Crystal	Space group	Case	Theory	E_vac − E_CBM [eV]	experiment
rutile SnO2	P42/mnm, #136	(001) face, slab thickness = 8.0 Å	revTPSS	5.6	SnO2 (P42/mnm): electron affinity 4.45 eV
NaAlSSe	R3m, #160	(11-20) face, slab thickness = 12.6 Å	PBE0@PBE	2.2	-
ordered Ge0.25Si0.75	C2/m, #12	(100) face, slab thickness 6.3 Å, H-passivated	DFT (PBEsol)	3.5	-
4H-SiC	P63mc, #186	(10-10) face, slab thickness 10.7 Å, H-passivated	DFT (r2SCAN)	2.2	-
YNbO4	P2/c, #13	(001) face, slab thickness = 10.5 Å	DFT (PBEsol)	3.7	-
AlOF	Pmmn, #59	two-dimensional structure, 3-layer-thick film	r2SCAN+D4	1.9	-
CdHgTe2	R3m	(11-20) surface, 4.7 Å film	DFT (PBE)	3.7	-
HfTiO4	P2/c	(001) surface, 10.2 Å film	RPBE	3.6	-
corundum-type Rh2O3	-	(0001) face, slab thickness = 6.9 Å	DFT (PBEsol)	4.6	-
Sn2GeSTe2	P3m1	(11-20) surface, 6.3 Å film	hybrid DFT (HSE06)	4.0	-
MgI2	-	chlorine replacing iodine in a sheet, 1/24 substitution	hybrid DFT (HSE06)	2.6	-
ordered Cs0.5Na0.5Cl	R-3m, #166	(11-20) face, slab thickness = 6.7 Å	HSE06@PBE	1.3	-